DFT results

Crystal	Space group	System	Functional	Remark	Result	measured
willemite-II Si3N4	-	uniaxial [111] strain of +1%	GGA-PBEsol	-	a-axis lattice constant 6.469 Å; crystallographic density Dx 3.443 g/cm^3; average nearest-neighbor distance 1.748 Å; shortest N–neighbor distance in the first coordination shell 1.747 Å; maximum first-shell bond length around nitrogen 1.754 Å; average lateral strain -0.182 %	unstrained Si3N4 (phase not stated): density = 3.1 g/cm³ (bulk)
TlGaSTe	Fmmm	-	AM05	doubtful: it includes the strain energy of another functional's geometry	E_f 0.02 eV/atom	-
Ba2ZrPbO6	I4/m	-	GGA-PBEsol	-	average electronic part of the relative permittivity 5.288; n∞ (orientational average) 2.300; ne − no 0.025	-
CdMg2Sb2	P-3m1	-	PW91	-	lowest optical phonon frequency at Γ (imaginary shown as negative) 61.90 cm⁻¹	-
Sn3C2Ge	Cm	-	MACE-MPA-0 (machine-learned potential)	without LO-TO splitting	top zone-centre optical mode 498 cm⁻¹	-
B2 RhAl	Pm-3m	-	GGA-PBEsol	-	density of states within about 0.2 eV of the Fermi energy 0.250 states/eV per atom; mean magnitude of the group velocity on the Fermi surface 5.612 10⁵ m/s; shear modulus (VRH average) 97.64 GPa; isotropic Young's modulus in the Voigt–Reuss–Hill (VRH) scheme 253.5 GPa; stiffness matrix element C11 304.7 GPa; stiffness matrix element C12 161.6 GPa	-
VW3	Cmmm	+0.5% equibiaxial strain in (001)	GGA-PBE	-	average volume per atom 15.6 A^3/atom	-
HfSnGeSi3N8	Pm	-	GGA-PBE	-	shortest N–neighbor distance in the first coordination shell 1.694 Å; maximum first-shell bond length around nitrogen 2.065 Å	-
Zn2SSe	P3m1	+1% uniaxial strain along [0001]	Stillinger-Weber (force field)	-	E_strain 0.618 meV atom⁻¹; uniaxial stress σ (positive in tension) 0.912 GPa	-
ordered HgTe0.5S0.5	R-3m	with the lattice vectors of Ga2TeS	LDA	-	density of states within about 0.2 eV of the Fermi energy 0.485 states/eV per atom; mean magnitude of the group velocity on the Fermi surface 7.271 10⁵ m/s	-
Y3InN4	R-3m	-	r²SCAN	-	average volume per atom 14.1 A^3/atom	-
Li2BiNbO6	R3	-	PET-MAD-S 1.6 (machine-learned potential)	-	bulk modulus K 123 GPa	-